Calculated properties

We ran DD-RSH-CAM on S on the O site in cubic SrTiO₃ (remark: a further charge may be stable) and found that its most positive thermodynamically stable charge state is 4 e and its lowest stable net charge is 0.00 e.
We ran DFT (PBEsol) on polar o-phase HfO₂ with Zr replacing 75% of the cations plane by plane, in adjacent cation planes normal to its a axis (stress-free, Zr24Hf8O64 cell, uniform polarization reversal through the tetragonal structure) (remark: the same calculation in r2SCAN+rVV10 missed its lab check; real films switch at far lower fields) and found that its forward intrinsic coercive field (maximum-slope estimate from the switching path) is 12.4 MV/cm and its theoretical intrinsic coercivity from the steepest slope of the polarization-reversal path, backward is 12.4 MV/cm.
When a-SiOₓ with x = 1.5 and one extra Ga atom (charge +3, Fermi level at mid-gap, mean over cells' lowest sites) is calculated with r2SCAN meta-GGA (remark: not checked against measurements; the glass is a bond-switching model), the solution energy relative to bulk Ga is 6.92 eV and the solution energy relative to a free gallium atom is 4.08 eV.
When (Ca, Hf)-codoped w-AlN with Ca on 16.7% and Hf on 16.7% of cation sites ((0001) film at 0% biaxial strain, one quasi-random Al32Ca8Hf8N48 cell, single domain) is calculated with DFT-LDA (remark: not checked against measurements), the piezoelectric stress coefficient e33 is 2.00 C/m², the piezoelectric stress coefficient e31 is -0.75 C/m², the piezoelectric stress coefficient e15 is -0.35 C/m² and the e31,f piezoelectric coefficient of a substrate-clamped film is -1.91 C/m².
When Si-substituted wurtzite GaN (cation-site fraction 12.5%) with compensating cation vacancies (cation-site fraction 4.17%) (stress-free, one quasi-random Ga40Si6N48 cell) is calculated with r2SCAN meta-GGA (remark: not checked against measurements), the cell length a is 3.155 Å and the c-axis lattice constant is 5.131 Å.
When an O atom (bonded to 3 In and 1 Zn; 3.40 Å from the defect) at an O vacancy (charge 0; the missing O was bonded to 3 In and 1 Zn; nearest metals In at 1.7 Å, In at 2.1 Å, Zn at 2.3 Å, In at 2.4 Å and Zn at 3.3 Å) in In-Ga-Zn oxide (amorphous, 4:1:1 metal atomic ratio) is calculated with LAK on r2SCAN geometries (remark: such values missed their lab check; a learned potential made the glass; it may ionize in a larger cell), the ¹⁷O C_Q is 1.66 MHz.
We ran rev-vdW-DF2 on r2SCAN+rVV10 geometries on the reaction B-N + H2 → B-H + H-N of one molecule with one B-N bond in sp²-bonded a-BN (at one 1.45 Å bond picked as typical, with the attacked B bonded to 3 N, and the leaving N to 3 B at angles of 116° and 130° to the bond) (remark: barely checked against measurements; the glass is a bond-switching model; probably about 0.2 eV too low, to judge by coupled cluster on molecules; the attacked bond doesn't fully break) and found that its energy of the activated complex relative to the free gas and the bare glass is 1.93 eV and its activation energy relative to the molecule's lowest-energy state next to the bond is 0.67 eV.
When a free-standing (11-20) film of 10 cation layers cut from wurtzite (P63mc) GaN (with 3 H2O taken up on each face per 29 Å² cell) is calculated with r2SCAN+rVV10 (remark: not checked against measurements; some molecules are loosely bound and turn easily; sensitive to the arrangement of H), the bulk-referenced out-of-plane strain between cation planes 7 and 8 (labeled from the higher-vacuum-level side) is 0.7 %, the bulk-referenced out-of-plane strain between cation planes 8 and 9 (labeled from the higher-vacuum-level side) is -1.6 % and the bulk-referenced out-of-plane strain between cation planes 9 and 10 (labeled from the higher-vacuum-level side) is 2.7 %.
When the reaction O-[C5H13O2Si]* + HfCl4 → O-HfCl3* + [C5H13O2Si]Cl at a full inhibitor layer of trimethoxy(propyl)silane (bound by Si(nPr)(OMe)3 + H* → SiC5H13O2* + CH4O; 2.8 per nm²), less one molecule per cell, on amorphous SiO₂ surface with an OH density of 4.1 nm⁻² (1.45 nm² cell) is calculated with rev-vdW-DF2//r2SCAN+rVV10 (remark: not checked against measurements; one patch of a glass that a learned potential made; the slab has a lower form), the adsorbed-product state energy with respect to the isolated reactants is -0.27 eV.
When the initial uptake of bis(ethylcyclopentadienyl)ruthenium after the inhibitor diethyl disulfide (100 Pa; a full layer wherever it stays) on bare Ru(0001) surface versus a methylated amorphous SiO₂ surface used to model SiOCH, with 2.8 Si-CH₃ and 1.4 OH per nm² (precursor at 10 Pa) is calculated with transition-state theory on r2SCAN+rVV10 (no better than guessing on published processes) (remark: this method missed its lab check on sticking probabilities; first steps on ideal surfaces, not a film's selectivity; one patch of a glass that a learned potential made; the slab may have a lower form; this approach missed its lab check on selectivity; uptake on Ru(0001) is rough; uptake on SiOCH may be too high), the log10 of the ratio of the uptake rate on Ru(0001) to that on SiOCH at 250 °C is 11.9 and the log10 of the ratio of the uptake rate on Ru(0001) to that on SiOCH at 350 °C is 9.1.
We ran transition-state theory on ωB97M(2)//PBE0-D3(BJ) on the gas-phase reaction Zr(OMe)4 + HF → ZrF(OMe)3 + MeOH (remark: not checked against measurements; the reactants first form a complex; the barrier from the reactants' complex may be much higher) and found that its log10 of the effective first-order rate constant in s⁻¹ for 100 Pa of coreactant at 300 °C is 6.8 and its log10 of the effective first-order rate constant in s⁻¹ for 100 Pa of coreactant at 400 °C is 6.3.
We ran RPBE//rev-vdW-DF2 on the reaction Ru(MeCp)2* → Ru(cyclo[C(CH2)CHCHCHCH])(MeCp)* + H* on Ru(0001) (remark: the reactant is unbound in this method, so this means little) and found that its ETS − EIS, with the adsorbed reactant as initial state is 0.70 eV.
We ran HSE06 hybrid DFT on Ga on the Al site in sapphire (Al₂O₃) (charge -1, spin 1/2, about C3 symmetry, nucleus: O with 4 Al at 1.86 to 1.99 Å, 3.2 Å from the atom with the most spin, mean of 3 alike) (remark: this charge is never the stable one) and found that its ¹⁷O principal hyperfine coupling constant (smallest in magnitude) is -7.39 MHz, its intermediate-magnitude principal value of the ¹⁷O hyperfine tensor is -7.42 MHz, its ¹⁷O principal hyperfine coupling constant (largest in magnitude) is -9.19 MHz and its core-polarization contribution to the ¹⁷O isotropic hyperfine coupling constant is 0.10 MHz.
When the Cu_Al-B_i pair in Al [Fm3̄m, #225] (108-site supercell, 4.41 Å apart, sharing 1 host neighbour, B beside 6 Al) is calculated with r2SCAN meta-GGA, the relaxation volume change ΔV_rel on pairing is 0.1 Å³, the largest shift in position of any host atom is 0.19 Å, the Bader charge on Cu is -0.84 e, the minimum Cu-Al distance is 2.66 Å, the Cu off-site displacement is 0.02 Å and the Bader charge on B is -3.61 e.
We ran HSE06-D3(BJ)//r2SCAN+rVV10 on the reaction NH2* + nPrCOOH → C4H7O2* + NH3 (nPrCOOH = butanoic acid) on amorphous Si3N4 with 4.3 NH2 and 4.3 NH per nm² (1.16 nm² cell) (remark: r2SCAN+rVV10 missed its lab check on barriers; its edge-sharing tetrahedra may be unusually reactive; one patch of a glass that a learned potential made; the slab has a lower form) and found that its activation barrier relative to the adsorbed state is 1.00 eV and its transition-state energy relative to the separated reactants is -0.19 eV.
We ran rev-vdW-DF2 on an ethylbenzene adlayer on Mo(321) (1.67 nm² cell, PhEt: ethylbenzene) and found that its Φ at 2.4 adsorbates per nm² is 3.23 eV and its q_Bader per adsorbate (average, 2.4 nm⁻²) is -1.34 e.
When the gas-phase dissociation SnH2(NHMe2) → SnH2 + HNMe2 is calculated with ωB97M-V//ωB97X-D3(BJ) (remark: not checked against measurements), the BDE(0 K) is 1.03 eV.
We ran HSE06 hybrid DFT on BaAu₂In₂ [Pnma, #62] (r2SCAN structure, axes b < a < c) and found that its average Fermi velocity is 5.73 ×10⁵ m/s.
When gaseous AlMe2(NMe3)⁻ (singlet, anion of: dimethyl(trimethylamine)aluminium) is calculated with ωB97X-D3(BJ), the E_ZPE is 5.220 eV.
We ran RPBE-D3//r2SCAN+rVV10 on EtOH adsorbed on bare monoclinic WO3(001) (coverage 0.92 per nm², intact) and found that its adsorption energy (negative if bound) is -0.97 eV.
When an In atom (bonded to 6 O; 2.92 Å from the defect) at interstitial H (charge -1; as H on metal; nearest metals In at 1.9 Å, In at 2.0 Å, In at 2.9 Å, In at 3.0 Å and In at 3.2 Å) in In₂O₃ (amorphous) is calculated with HSE06 on r2SCAN geometries (remark: such values missed their lab check, which had only other elements; a learned potential made the glass; usually not the lowest form at this charge; the sign means little, as η is near 1), the ¹¹⁵In NQCC (C_Q) is 166 MHz.
We ran r2SCAN meta-GGA on polar orthorhombic (Pca21) ZrO2 with In on 6.25% of the cation sites and Nb on 6.25% of the cation sites (stress-free, one quasi-random Zr28In2Nb2O64 cell, uniform polarization reversal with the polar and spacer layers swapping roles) (remark: not checked against measurements; another path to the same state is lower) and found that its ferroelectric switching energy barrier is 60.3 meV per formula unit.
We ran scalar-relativistic LDA on an isolated pair of neutral Na and Al atoms (lowest electronic state found, head-on collision, by centre-of-mass energy) (remark: not checked against measurements) and found that its distance of closest approach at 1000 eV is 0.3438 Å and its distance of closest approach at 3000 eV is 0.2104 Å.
When the gas-phase reaction SiFI3 → SiFI + I2 is calculated with r2SCAN+rVV10//PBE0-D3(BJ) (remark: the same calculation in ωB97M-V missed its lab check on main-group barriers; the saddle lies below the separated products), the ΔH‡_298 (single step) is 283.7 kJ/mol.
We ran harmonic transition-state theory on rev-vdW-DF2 on the elementary step *HCl → *Cl + *H on the Co/Si-terminated (110) surface of CoSi₂ (remark: this method missed its lab check on barriers) and found that its log10(k1/s⁻¹), forward step, T = 200 °C is 11.8, its log10(k1/s⁻¹), forward step, T = 300 °C is 11.8, its log10(k1/s⁻¹), forward step, T = 400 °C is 11.8, its 300 °C reverse rate constant per site at unit coverages, log10(k/s⁻¹) is 3.6 and its log10 of the reactive sticking probability at 300 °C is -0.4.
We ran DFT (PBEsol) on Cr randomly substituted for Si in Cr₃Si [Pm3̄n, #223] (6.2 per 100 lattice sites, or 25% of the Si sites) and found that its shortest Si–Si distance is 3.85 Å, its closest Si···Cr contact is 2.48 Å and its shortest Cr–Cr distance is 2.21 Å.
We ran r2SCAN meta-GGA on an In atom (bonded to 5 O at 2.06 to 2.26 Å) in a-InGaZnO₄ (cooling rate 3 K/ps) (defect-free, quenched sample 2) (remark: such values missed their lab check, which had only other elements; a learned potential made the glass) and found that its ¹¹⁵In NQCC (C_Q) is -218 MHz and its electric-field-gradient (EFG) asymmetry η is 0.83.
When adsorbed HBr on an unsupported WS₂ monolayer (coverage 0.72 per nm², intact) is calculated with r2SCAN+rVV10, the minimum H-bond length, adsorbate Br-H···S (H···acceptor distance) is 2.48 Å and the largest-magnitude change in Br-H bond length on adsorption (signed) is 0.010 Å.
When H on the O site in ordered Hf₀.₅Zr₀.₅O₂ [P1̄, #2] (an ordered alloy, on the 2i site with 1 Hf + 2 Zr + 1 O neighbours at a mean 2.20 Å) is calculated with DD-RSH-CAM (remark: the carriers may be the host's own; a charge may not be stable; this method missed its lab check on levels), the no-phonon line energy for hole trapping by the defect in charge state 0 is 5.82 eV, the relaxation energy for hole capture in charge state 0 is 0.88 eV, the mean phonon energy of the q → q + 1 hole-capture transition with q = 0 is 80 meV, the lower bound on the Huang–Rhys factor S for hole capture in charge state 0 is 10.9, the classical hole capture barrier from the configuration coordinate diagram (initial charge 0) is 6.97 eV and the PL peak position for radiative hole capture by the 0 charge state is 4.94 eV.
We ran PBE0-D3(BJ)/SMD//B3LYP-D4 on HO₂⁻-mediated Ge–Ge bond oxidation of the Ge model cluster GeHF₂–GeH₃ in water (3 further explicit waters, etchant at 1 mol/L, multistep oxidation) (remark: this method missed its lab check; ωB97M-V's barriers for Ge and SiGe are far above those from measured etch rates) and found that its Δ‡G at 25 °C (greatest increase from the reactants or any preceding local minimum, counting those off the path) is 79.3 kJ/mol and its log10 of the Eyring rate constant per bond (s⁻¹) at 25 °C and 1 M etchant is -1.1.
We ran HSE06 on r2SCAN+rVV10 geometries on an unsupported (110) thin film of I41/amd anatase TiO₂ with a thickness of 12 metal-atom layers (bare) (remark: not checked against measurements; the k-mesh can miss a band edge) and found that its energy from the valence band maximum to the vacuum level (average of both surfaces) is 8.00 eV, its mean electron affinity of the two faces is 4.12 eV and its calculated Eg (counting any surface states) is 3.87 eV.
We ran PBEsol + Landauer transport on interstitial C at the Σ75 (3 4̄ 0)/(2 1̄1 10) 52.2° asymmetric grain boundary in CsCl-type RuAl (site ranked 40 of 125 from the most stable by a learned potential, 0.75 solute atoms per nm²) (remark: the same calculation in r2SCAN missed its lab check on pure metals' clean boundaries; the solute changed the boundary's structure) and found that its change in specific resistance relative to the clean grain boundary is 0.217 fΩ m², its AR is 1.50 fΩ m², its average probability that an electron coming from the (3 4̄ 0) grain is reflected is 67.1 %, its average probability that an electron coming from the (2 1̄1 10) grain is reflected is 67.2 % and its Landauer conductance per unit area is 0.4485 ×10¹⁵ S/m².